Simulation summary

According to PBEsol ΔSCF on r2SCAN+rVV10 geometries, a surface Mo atom (bonded to 10 Mo, and to 2 C of the adsorbate; 0.1 Å above the adsorbate-free surface's top heavy atom) beside intact adsorbed aniline on bare Mo(110) slab (coverage = 0.89/nm2) (remark: its lab check passed, but had no case like this) has a Mo 3d5/2 binding energy (referenced to the Fermi level, calibrated to one measured line) of 227.79 eV and a molybdenum 3d5/2 core-electron binding energy shift (ΔCEBE) from the same level in the substrate of -0.10 eV.